{"formula": "monoclinic Ge4PbSSeTe3", "sg": "Cm", "xc": "DFT-HSE06", "remark": "doubtful: it includes the strain energy of another functional's geometry", "PbGe4S2Te3–PbGe4Se2Te3 mixing energy (Cm endmembers as reference) [meV per atom]": 1.422}